Calculated properties

r2SCAN run on hexagonal In3Ir2PdY3 (P-62m, hexagonal) finished: plasma frequency = 3.86 eV, rms Fermi velocity = 4.46 ×10⁵ m/s, resistivity times mean free path = 16.6 ×10⁻¹⁶ Ω m², lowest plasma frequency = 3.05 eV, highest plasma frequency = 5.11 eV, resistivity times mean free path along best axis = 9.81 ×10⁻¹⁶ Ω m²
r2SCAN+rVV10 run on monoclinic AsLa4PTe2 (P2/m, monoclinic) finished: theoretical band gap with spin-orbit coupling = 0.00 eV
r2SCAN+rVV10 run on TlPmSiS4 (P21/m) finished: field gradient Vzz (Tl) = 6.29 ×10²¹ V/m², field gradient's asymmetry (Tl) = 0.41, field gradient Vzz (Si) = -1.15 ×10²¹ V/m², field gradient's asymmetry (Si) = 0.16
r2SCAN run on monoclinic CuMg2O8V2 (P2_1/c, monoclinic) finished: gap slope with pressure = -41.4 meV/GPa, theoretical gap slope with log volume = 4.48 eV, log moment slope with log volume = 0.07, hydrostatic bulk modulus = 108 GPa
r2SCAN+rVV10 run on C8H4N2O2 (P21/c) finished: hole mass (along b) = 1.1 m_e, hole mass (at 27° from [101]) = 2.2 m_e, hole mass (along [10−1]) = 9.1 m_e
r2SCAN run on tetragonal La5Pd2Sn (I4/mcm, tetragonal), 119Sn Mössbauer spectrum finished: isomer shift against CaSnO3 or SnO2 (Sn) = 1.81 mm/s, quadrupole splitting (Sn) = 0.29 mm/s, field gradient Vzz (Sn) = -3.53 ×10²¹ V/m², field gradient's asymmetry (Sn) = 0.00
r2SCAN run on tetragonal AgCa2Ga6Sn (P-4m2, tetragonal), 119Sn Mössbauer spectrum finished: isomer shift against CaSnO3 or SnO2 (Sn) = 1.85 mm/s, quadrupole splitting (Sn) = 0.63 mm/s, field gradient Vzz (Sn) = -7.63 ×10²¹ V/m², field gradient's asymmetry (Sn) = 0.00
r2SCAN run on orthorhombic CdO6Pa2 (Immm, orthorhombic) finished: electrons per atom (filled shells, Cd 4d) = 10, band centre from the valence band top (filled shells, Cd 4d) = -6.29 eV, electrons per atom (filled shells, Pa 6d) = 1.5, band centre from the valence band top (filled shells, Pa 6d) = -3.44 eV, electrons per atom (filled shells, Pa 5f) = 1.5, band centre from the valence band top (filled shells, Pa 5f) = -1.83 eV